Simulation summary

Crystal & Space group & System & Theory & Result \\
\hline
MgCdZnSe3 & Imm2 & (010) surface, 6.2 Å film & PET-OMat-S (machine-learned potential) & surface energy per unit area 0.36 J/m2 \\
TiHfFeLiO$_6$ & #146 & - & DFT-HSE06 & G$_{VRH}$ 65.51 GPa; aggregate Young's modulus Y (VRH) 171.5 GPa; C$_{11}$ 290.4 GPa; C$_{12}$ 133.9 GPa; C$_{13}$ 73.14 GPa; C$_{33}$ 231.2 GPa \\